First-principles data

With PBEsol, we obtain for Mo substituting for Hf (site 4 of 4) in Hf4Ti3CN6 (R3m) (8.33% Mo) a density of states within about 0.4 eV of the Fermi level of 0.344 states/eV per atom. With PBEsol, we obtain for monoclinic AsS₂Sc₃ (C2/m, no. 12) a density of states within about 0.4 eV of the Fermi level of 0.435 states/eV per atom. Calculations on tetragonal Ca₂InPd₄Sb₃ (P-4m2, no. 115) with HSE06 yield a density of states within about 0.4 eV of the Fermi level of 0.406 states/eV per atom. With PBEsol, we obtain for Ge substituting for Ga in Ti3Pt2Ga (P4/mmm) (1 in 4) a density of states within about 0.4 eV of the Fermi level of 0.907 states/eV per atom. With r2SCAN+D3(BJ)-ATM, we obtain for tetragonal AuGaZr₄ (P4/mcc, no. 124) a density of states within about 0.4 eV of the Fermi level of 1.097 states/eV per atom. With HSE06, we obtain for monoclinic Mg₄PbPd₆Sn (C2/m, no. 12) a density of states within about 0.4 eV of the Fermi level of 0.294 states/eV per atom and an energy of mixing from Mg2Pd3Sn and Mg2Pd3Pb in the P-3m1 structure of -0.380 meV/atom. Calculations on a Zn atom occupying a Sn lattice site (Zn(Sn)) in hexagonal SnTi₂ (P6₃/mmc, no. 194) (1 in 12) with LDA yield a density of states within about 0.4 eV of the Fermi level of 1.015 states/eV per atom. Calculations on a neutral Cu vacancy (V(Cu)) in rhombohedral AlCu₂Pt₂ (R-3m, no. 166) (35-atom cell) with PBEsol yield a density of states within about 0.4 eV of the Fermi level of 0.615 states/eV per atom. Calculations on a Li atom occupying a Nb lattice site (Li(Nb)) in cubic NbO (Pm-3m, no. 221) (8.33% Li) with LAK yield a density of states within about 0.4 eV of the Fermi level of 0.307 states/eV per atom. With rev-vdW-DF2, we obtain for a neutral Hf vacancy (V(Hf)) (next to 6 Te) in trigonal HfSe₂Te₂Zr (P3m1, no. 156) (48-atom cell) (remark: doubtful: the cell, or its vacuum, may be too small for this result) a density of states within about 0.4 eV of the Fermi level of 0.304 states/eV per atom. Calculations on orthorhombic NbTaW₁₄ (Cmmm, no. 65) with PBEsol yield a density of states within about 0.4 eV of the Fermi level of 0.422 states/eV per atom. With PBEsol, we obtain for a neutral Co vacancy (V(Co)) (next to 9 Co and 3 Pd) in hexagonal Co₄NiPd (P-6m2, no. 187) (54-atom cell) a density of states within about 0.4 eV of the Fermi level of 0.951 states/eV per atom, a spin polarisation near the Fermi level of -59.41 % and a largest spin moment on one atom of 1.803 μB.